Relaxed structures from a DFT study of Mo(CH2CHCH2)4 adsorbed on Mo(110) precovered with 11.4 H per nm²

They can include metastable forms and reference structures, such as a clean host or a free molecule. Learned potentials proposed many of the starting structures, and made any amorphous part.

A slab (C12H40Mo101), relaxed in rev-vdW-DF2 with the first 50 atoms held:
153
Lattice="13.6343 0 0 -4.5448 12.8545 0 0 0 27.5" pbc="T T F"
Mo 0 0 6
Mo 2.727 0 6
Mo 5.454 0 6
Mo 8.181 0 6
Mo 10.907 0 6
Mo -0.909 2.571 6
Mo 1.818 2.571 6
Mo 4.545 2.571 6
Mo 7.272 2.571 6
Mo 9.998 2.571 6
Mo -1.818 5.142 6
Mo 0.909 5.142 6
Mo 3.636 5.142 6
Mo 6.363 5.142 6
Mo 9.089 5.142 6
Mo -2.727 7.713 6
Mo 0 7.713 6
Mo 2.727 7.713 6
Mo 5.454 7.713 6
Mo 8.181 7.713 6
Mo -3.636 10.284 6
Mo -0.909 10.284 6
Mo 1.818 10.284 6
Mo 4.545 10.284 6
Mo 7.272 10.284 6
Mo 0.909 1.286 8.226
Mo 3.636 1.286 8.226
Mo 6.363 1.286 8.226
Mo 9.089 1.286 8.226
Mo 11.816 1.286 8.226
Mo 0 3.856 8.226
Mo 2.727 3.856 8.226
Mo 5.454 3.856 8.226
Mo 8.181 3.856 8.226
Mo 10.907 3.856 8.226
Mo -0.909 6.427 8.226
Mo 1.818 6.427 8.226
Mo 4.545 6.427 8.226
Mo 7.272 6.427 8.226
Mo 9.999 6.427 8.226
Mo -1.818 8.998 8.226
Mo 0.909 8.998 8.226
Mo 3.636 8.998 8.226
Mo 6.363 8.998 8.226
Mo 9.089 8.998 8.226
Mo -2.727 11.569 8.226
Mo 0 11.569 8.226
Mo 2.727 11.569 8.226
Mo 5.454 11.569 8.226
Mo 8.181 11.569 8.226
Mo 4.574 2.578 10.441
Mo -1.814 5.129 10.44
Mo 0.914 5.137 10.441
Mo 3.646 5.148 10.441
Mo 9.098 5.137 10.447
Mo 2.731 7.71 10.45
Mo 10.907 7.704 10.445
Mo -0.908 10.286 10.445
Mo 4.546 10.281 10.445
Mo 9.999 10.261 10.449
Mo 6.368 12.849 10.449
Mo 0.912 12.852 10.444
Mo 8.172 0.007 10.455
Mo -0.891 2.551 10.461
Mo 1.839 2.553 10.462
Mo 7.28 2.575 10.456
Mo 10.001 2.565 10.463
Mo 6.38 5.141 10.453
Mo 0.007 7.714 10.451
Mo 5.458 7.713 10.45
Mo 8.186 7.714 10.45
Mo 1.806 10.286 10.47
Mo 7.278 10.274 10.452
Mo -4.527 12.843 10.464
Mo -1.803 12.841 10.454
Mo 9.132 1.221 12.645
Mo 11.872 1.248 12.639
Mo 6.391 1.281 12.648
Mo 0.047 3.824 12.642
Mo 10.95 3.829 12.633
Mo 2.787 3.865 12.586
Mo 5.522 3.852 12.632
Mo -0.88 6.338 12.629
Mo 1.861 6.419 12.635
Mo 4.584 6.416 12.64
Mo 7.322 6.406 12.617
Mo 10.038 6.401 12.648
Mo -1.81 8.885 12.639
Mo 0.915 8.976 12.61
Mo 3.627 8.998 12.641
Mo 6.395 8.979 12.641
Mo -2.698 11.516 12.576
Mo 5.504 11.531 12.624
Mo 8.226 11.533 12.641
Mo 2.768 11.607 12.596
Mo 3.584 1.187 12.65
Mo 0.962 1.3 12.731
Mo 8.216 3.81 12.662
Mo 9.125 8.96 12.663
Mo 0.026 11.596 12.71
H 4.078 2.938 13.612
H -0.491 9.956 13.573
H 10.413 0.341 13.735
H 9.55 2.894 13.697
H 12.231 2.926 13.725
H 0.407 5.482 13.729
H 3.134 5.522 13.733
H 8.585 5.498 13.725
H 11.296 5.484 13.748
H 5.876 5.566 13.732
H -0.561 7.911 13.701
H 2.19 8.117 13.745
H 4.924 8.089 13.716
H 7.666 8.066 13.735
H 6.769 10.639 13.739
H 9.509 10.635 13.726
H 4.023 10.666 13.702
H 13.133 0.349 13.761
H 1.337 3.017 13.754
H 10.369 8.082 13.796
C 7.391 0.505 14.527
C 6.661 2.941 14.526
C -1.282 12.381 14.526
C 2.63 0.882 14.604
H 5.304 1.257 14.585
H 0.858 11.657 14.554
H -2.111 11.614 14.654
H 1.543 0.813 14.877
H 8.404 0.823 14.864
C 6.369 1.532 14.947
H 7.654 3.285 14.897
H 2.695 12.319 14.905
H 5.906 3.632 14.958
H 3.068 1.638 15.27
C -0.055 11.874 15.256
H -0.271 10.89 15.692
Mo 5.667 0.386 16.615
H 4.426 2.787 16.733
H 2.56 10.913 16.732
H 8.443 0.268 16.975
H 2.959 0.697 17.169
C 5.119 2.382 17.483
C 1.901 11.325 17.509
C 7.667 0.558 17.689
C 3.792 0.379 17.802
H 5.887 3.088 17.808
H 1.183 10.609 17.915
H 7.883 1.474 18.245
C 2.343 12.402 18.312
C 4.676 1.355 18.352
H -0.962 12.334 18.387
H 5.127 1.232 19.336
H 1.952 12.529 19.322

A slab (C12H40Mo101), relaxed in rev-vdW-DF2 with the first 50 atoms held:
153
Lattice="13.6343 0 0 -4.5448 12.8545 0 0 0 27.5" pbc="T T F"
Mo 0 0 6
Mo 2.727 0 6
Mo 5.454 0 6
Mo 8.181 0 6
Mo 10.907 0 6
Mo -0.909 2.571 6
Mo 1.818 2.571 6
Mo 4.545 2.571 6
Mo 7.272 2.571 6
Mo 9.998 2.571 6
Mo -1.818 5.142 6
Mo 0.909 5.142 6
Mo 3.636 5.142 6
Mo 6.363 5.142 6
Mo 9.089 5.142 6
Mo -2.727 7.713 6
Mo 0 7.713 6
Mo 2.727 7.713 6
Mo 5.454 7.713 6
Mo 8.181 7.713 6
Mo -3.636 10.284 6
Mo -0.909 10.284 6
Mo 1.818 10.284 6
Mo 4.545 10.284 6
Mo 7.272 10.284 6
Mo 0.909 1.286 8.226
Mo 3.636 1.286 8.226
Mo 6.363 1.286 8.226
Mo 9.089 1.286 8.226
Mo 11.816 1.286 8.226
Mo 0 3.856 8.226
Mo 2.727 3.856 8.226
Mo 5.454 3.856 8.226
Mo 8.181 3.856 8.226
Mo 10.907 3.856 8.226
Mo -0.909 6.427 8.226
Mo 1.818 6.427 8.226
Mo 4.545 6.427 8.226
Mo 7.272 6.427 8.226
Mo 9.999 6.427 8.226
Mo -1.818 8.998 8.226
Mo 0.909 8.998 8.226
Mo 3.636 8.998 8.226
Mo 6.363 8.998 8.226
Mo 9.089 8.998 8.226
Mo -2.727 11.569 8.226
Mo 0 11.569 8.226
Mo 2.727 11.569 8.226
Mo 5.454 11.569 8.226
Mo 8.181 11.569 8.226
Mo 8.171 0.004 10.45
Mo 13.625 0.007 10.449
Mo 1.825 2.584 10.448
Mo 10.005 2.595 10.419
Mo 6.35 5.145 10.447
Mo 9.078 5.156 10.444
Mo 11.809 5.151 10.442
Mo 2.715 7.713 10.448
Mo 8.168 7.718 10.445
Mo 10.899 7.722 10.447
Mo 1.81 10.27 10.436
Mo 7.241 10.282 10.437
Mo 2.701 0.018 10.46
Mo 10.895 0.002 10.467
Mo -0.888 2.566 10.471
Mo 4.547 2.574 10.461
Mo 7.268 2.57 10.458
Mo 0.903 5.141 10.455
Mo 3.632 5.147 10.452
Mo -0.01 7.713 10.453
Mo 5.435 7.712 10.45
Mo -0.912 10.294 10.452
Mo 4.534 10.297 10.468
Mo 9.98 10.301 10.456
Mo 0.92 12.853 10.476
Mo 3.591 1.305 12.641
Mo 9.055 1.303 12.581
Mo 11.781 1.342 12.596
Mo -0.028 3.895 12.615
Mo 2.665 3.877 12.638
Mo 5.402 3.868 12.639
Mo 8.156 3.938 12.606
Mo 10.913 3.924 12.622
Mo 4.497 6.443 12.638
Mo -0.949 6.471 12.631
Mo 1.783 6.476 12.648
Mo 7.227 6.476 12.645
Mo 9.94 6.451 12.642
Mo -1.871 9.023 12.644
Mo 0.849 9.036 12.643
Mo 3.555 9.022 12.635
Mo 6.291 9.014 12.63
Mo 9.027 9.005 12.613
Mo -2.76 11.588 12.644
Mo -0.058 11.572 12.592
Mo 8.13 11.638 12.593
Mo 6.287 1.256 12.705
Mo 5.391 11.619 12.707
Mo 2.722 11.651 12.7
Mo 0.792 1.26 12.784
H 7.752 2.315 13.579
H 10.451 2.289 13.582
H 2.312 2.223 13.722
H -1.291 4.777 13.746
H 1.414 4.8 13.733
H 4.14 4.778 13.73
H 6.863 4.803 13.706
H -2.238 7.36 13.724
H 0.492 7.365 13.735
H 5.947 7.363 13.742
H 8.678 7.359 13.745
H -3.179 9.89 13.721
H -0.416 9.921 13.749
H 4.98 9.858 13.711
H 7.723 9.933 13.66
H 2.288 9.951 13.721
H -1.282 12.517 13.725
H 5.027 2.199 13.767
H 9.637 4.774 13.754
H 3.238 7.338 13.754
C -4.109 12.46 14.376
H 8.976 0.963 14.503
H 8.598 11.817 14.54
C 4.135 12.71 14.481
C 2.642 12.673 14.647
H 11.619 0.852 14.7
H 6.76 0.83 14.882
H 6.035 11.66 14.884
H -3.273 11.896 14.862
C 0.155 0.923 14.975
C 12.416 1.221 15.44
H 2.227 11.968 15.383
C 5.087 12.019 15.411
H 9.675 2.58 15.518
H 0.949 1.365 15.589
H 12.291 2.303 15.588
H 7.899 10.584 15.761
H 4.623 11.12 15.851
C 9.602 2.006 16.444
C 7.859 11.218 16.649
H 8.59 1.669 16.698
Mo 10.991 0.202 16.823
H 8.833 11.568 17.009
H 11.336 3.001 17.331
H 6.023 10.26 17.34
C 10.513 2.297 17.479
C 6.821 10.971 17.567
C 10.465 1.465 18.62
C 6.744 11.832 18.687
H 9.492 1.1 18.969
H 7.677 12.191 19.139
H 11.209 1.579 19.411
H 5.915 11.741 19.39

A slab (C12H40Mo101), relaxed in rev-vdW-DF2 with the first 50 atoms held:
153
Lattice="13.6343 0 0 -4.5448 12.8545 0 0 0 27.5" pbc="T T F"
Mo 0 0 6
Mo 2.727 0 6
Mo 5.454 0 6
Mo 8.181 0 6
Mo 10.907 0 6
Mo -0.909 2.571 6
Mo 1.818 2.571 6
Mo 4.545 2.571 6
Mo 7.272 2.571 6
Mo 9.998 2.571 6
Mo -1.818 5.142 6
Mo 0.909 5.142 6
Mo 3.636 5.142 6
Mo 6.363 5.142 6
Mo 9.089 5.142 6
Mo -2.727 7.713 6
Mo 0 7.713 6
Mo 2.727 7.713 6
Mo 5.454 7.713 6
Mo 8.181 7.713 6
Mo -3.636 10.284 6
Mo -0.909 10.284 6
Mo 1.818 10.284 6
Mo 4.545 10.284 6
Mo 7.272 10.284 6
Mo 0.909 1.286 8.226
Mo 3.636 1.286 8.226
Mo 6.363 1.286 8.226
Mo 9.089 1.286 8.226
Mo 11.816 1.286 8.226
Mo 0 3.856 8.226
Mo 2.727 3.856 8.226
Mo 5.454 3.856 8.226
Mo 8.181 3.856 8.226
Mo 10.907 3.856 8.226
Mo -0.909 6.427 8.226
Mo 1.818 6.427 8.226
Mo 4.545 6.427 8.226
Mo 7.272 6.427 8.226
Mo 9.999 6.427 8.226
Mo -1.818 8.998 8.226
Mo 0.909 8.998 8.226
Mo 3.636 8.998 8.226
Mo 6.363 8.998 8.226
Mo 9.089 8.998 8.226
Mo -2.727 11.569 8.226
Mo 0 11.569 8.226
Mo 2.727 11.569 8.226
Mo 5.454 11.569 8.226
Mo 8.181 11.569 8.226
Mo -1.813 5.137 10.449
Mo 0.912 5.14 10.442
Mo 3.645 5.143 10.441
Mo 9.1 5.137 10.445
Mo -2.722 7.711 10.45
Mo 0.01 7.707 10.442
Mo 5.457 7.711 10.449
Mo -0.904 10.28 10.445
Mo 1.823 10.278 10.447
Mo 4.546 10.28 10.45
Mo 7.281 10.274 10.449
Mo 9.995 10.264 10.435
Mo 6.368 12.851 10.449
Mo 8.172 0.005 10.459
Mo -0.893 2.554 10.457
Mo 1.842 2.555 10.463
Mo 4.574 2.568 10.452
Mo 7.284 2.571 10.454
Mo 10.004 2.566 10.461
Mo 6.38 5.139 10.451
Mo 2.73 7.711 10.454
Mo 8.186 7.708 10.451
Mo -4.527 12.846 10.465
Mo 0.914 12.846 10.458
Mo -1.81 12.852 10.451
Mo 9.122 1.2 12.646
Mo 11.868 1.254 12.642
Mo 0.046 3.837 12.639
Mo 5.504 3.845 12.619
Mo 8.23 3.817 12.646
Mo 10.953 3.83 12.637
Mo 2.788 3.857 12.585
Mo -0.865 6.379 12.634
Mo 1.864 6.415 12.632
Mo 4.589 6.405 12.64
Mo 7.325 6.4 12.625
Mo -1.793 8.942 12.595
Mo 0.899 8.987 12.637
Mo 3.665 8.978 12.635
Mo 6.404 8.973 12.646
Mo -2.683 11.495 12.589
Mo 5.505 11.515 12.617
Mo 8.237 11.527 12.629
Mo 0.012 11.567 12.605
Mo 3.572 1.127 12.703
Mo 0.95 1.291 12.718
Mo 6.406 1.288 12.69
Mo 10.033 6.382 12.656
Mo 9.114 8.942 12.65
Mo 2.763 11.587 12.655
H 4.065 2.913 13.619
H 10.42 0.33 13.722
H 13.125 0.338 13.749
H 9.554 2.886 13.678
H 12.234 2.926 13.728
H 1.333 3.024 13.741
H 0.407 5.5 13.735
H 3.137 5.512 13.726
H 11.312 5.486 13.745
H 5.88 5.554 13.733
H 10.402 8.045 13.734
H -0.529 8.081 13.733
H 2.203 8.087 13.717
H 4.941 8.075 13.727
H 7.668 8.065 13.75
H 1.345 10.615 13.659
H 4.04 10.649 13.719
H 6.776 10.638 13.733
H 9.523 10.617 13.714
H 8.576 5.509 13.751
C 7.456 0.527 14.531
H 5.346 1.171 14.522
C 6.664 2.9 14.477
H -2.006 11.612 14.527
C -1.236 12.47 14.544
C 2.494 0.881 14.595
H 1.414 0.711 14.851
H 8.458 0.877 14.877
H 7.644 3.271 14.857
H 5.891 3.608 14.853
H 2.794 12.34 14.904
C 6.382 1.502 14.959
H 2.851 1.682 15.253
H 0.664 11.619 15.328
C -0.289 12.075 15.701
H 4.161 3.126 16.336
H -0.78 11.292 16.299
Mo 5.364 0.737 16.778
C 4.858 2.853 17.144
H 3.399 12.692 17.15
H 2.679 1.23 17.208
H 5.676 3.566 17.282
H 1.491 11.084 17.576
C 7.352 0.557 17.726
H 7.869 1.499 17.936
C 3.46 1.061 17.954
C 4.385 2.097 18.249
C 1.051 11.844 18.234
C 6.391 0.071 18.661
H 3.181 0.357 18.739
H 0.22 11.491 18.843
H 4.836 2.208 19.236
H 6.169 0.606 19.584

A slab (C12H40Mo101), relaxed in rev-vdW-DF2 with the first 50 atoms held:
153
Lattice="13.6343 0 0 -4.5448 12.8545 0 0 0 27.5" pbc="T T F"
Mo 0 0 6
Mo 2.727 0 6
Mo 5.454 0 6
Mo 8.181 0 6
Mo 10.907 0 6
Mo -0.909 2.571 6
Mo 1.818 2.571 6
Mo 4.545 2.571 6
Mo 7.272 2.571 6
Mo 9.998 2.571 6
Mo -1.818 5.142 6
Mo 0.909 5.142 6
Mo 3.636 5.142 6
Mo 6.363 5.142 6
Mo 9.089 5.142 6
Mo -2.727 7.713 6
Mo 0 7.713 6
Mo 2.727 7.713 6
Mo 5.454 7.713 6
Mo 8.181 7.713 6
Mo -3.636 10.284 6
Mo -0.909 10.284 6
Mo 1.818 10.284 6
Mo 4.545 10.284 6
Mo 7.272 10.284 6
Mo 0.909 1.286 8.226
Mo 3.636 1.286 8.226
Mo 6.363 1.286 8.226
Mo 9.089 1.286 8.226
Mo 11.816 1.286 8.226
Mo 0 3.856 8.226
Mo 2.727 3.856 8.226
Mo 5.454 3.856 8.226
Mo 8.181 3.856 8.226
Mo 10.907 3.856 8.226
Mo -0.909 6.427 8.226
Mo 1.818 6.427 8.226
Mo 4.545 6.427 8.226
Mo 7.272 6.427 8.226
Mo 9.999 6.427 8.226
Mo -1.818 8.998 8.226
Mo 0.909 8.998 8.226
Mo 3.636 8.998 8.226
Mo 6.363 8.998 8.226
Mo 9.089 8.998 8.226
Mo -2.727 11.569 8.226
Mo 0 11.569 8.226
Mo 2.727 11.569 8.226
Mo 5.454 11.569 8.226
Mo 8.181 11.569 8.226
Mo -1.814 5.132 10.44
Mo 0.918 5.136 10.444
Mo 3.644 5.134 10.444
Mo 6.368 5.132 10.441
Mo 9.1 5.135 10.449
Mo 0.01 7.705 10.448
Mo 5.47 7.708 10.448
Mo 1.836 10.273 10.441
Mo 4.557 10.276 10.448
Mo 3.646 12.852 10.446
Mo 2.733 0.001 10.458
Mo 5.459 0.004 10.453
Mo -0.899 2.566 10.456
Mo 1.827 2.552 10.456
Mo 4.545 2.571 10.458
Mo 7.28 2.573 10.459
Mo 10 2.571 10.454
Mo -2.722 7.709 10.455
Mo 2.728 7.71 10.458
Mo 8.187 7.71 10.454
Mo -3.626 10.287 10.455
Mo -0.903 10.278 10.451
Mo 7.279 10.278 10.451
Mo -4.532 12.849 10.458
Mo 6.362 12.851 10.45
Mo 6.404 1.254 12.64
Mo 9.133 1.252 12.648
Mo 11.842 1.268 12.641
Mo 5.491 3.849 12.621
Mo 0.016 3.856 12.586
Mo 2.775 3.876 12.63
Mo 8.188 3.858 12.618
Mo -0.844 6.38 12.622
Mo 1.847 6.402 12.632
Mo 4.601 6.38 12.618
Mo 7.32 6.4 12.59
Mo 10.036 6.407 12.608
Mo -1.777 8.967 12.639
Mo 3.677 8.983 12.614
Mo 0.08 11.516 12.598
Mo 2.794 11.523 12.621
Mo 5.485 11.542 12.614
Mo 8.208 11.509 12.616
Mo 0.935 1.25 12.676
Mo 3.637 1.209 12.681
Mo 10.916 3.846 12.657
Mo 0.963 8.95 12.661
Mo 6.388 8.986 12.666
Mo 9.124 8.952 12.66
Mo -2.656 11.566 12.656
H 4.977 0.333 13.709
H 7.671 0.347 13.742
H 13.073 0.293 13.683
H 10.403 0.363 13.742
H 4.057 2.91 13.682
H 6.758 2.932 13.727
H 9.474 2.948 13.723
H 12.221 2.932 13.719
H 1.345 3.038 13.652
H 11.303 5.505 13.734
H -0.493 8.061 13.74
H 2.252 8.059 13.735
H 4.96 8.06 13.722
H 7.678 8.051 13.739
H 10.425 8.072 13.739
H -1.372 10.614 13.7
H 1.341 10.624 13.729
H 6.751 10.648 13.746
H 9.497 10.631 13.714
H 3.119 5.489 13.757
C 2.141 0.476 14.613
H 3.194 0.896 14.687
H -2.382 12.225 14.743
C 1.188 1.155 15.483
H 1.187 2.242 15.488
H -0.344 11.839 15.59
H -2.863 10.82 15.785
H 3.036 2.837 15.902
H 9.023 12.348 16.115
H 5.023 1.527 16.18
C 0.289 0.5 16.337
C -0.352 11.74 16.681
H 13.207 1.129 16.868
C 3.233 2.451 16.907
C -2.663 10.944 16.853
C 4.381 1.658 17.056
H 0.631 11.842 17.144
Mo 2.436 0.298 17.305
C -1.334 10.976 17.332
H -3.424 10.479 17.486
H 1.301 3.063 17.603
C 2.225 2.552 17.892
H 4.88 1.536 18.015
H -1.101 10.589 18.326
H 2.478 2.669 18.945
H 9.042 12.416 18.928
C 0.829 0.198 19.061
H 0.618 1.243 19.274
C 3.269 0.285 19.432
C -2.513 12.444 19.441
H -2.518 11.357 19.545
H -0.374 12.536 19.577
H 3.351 1.291 19.844
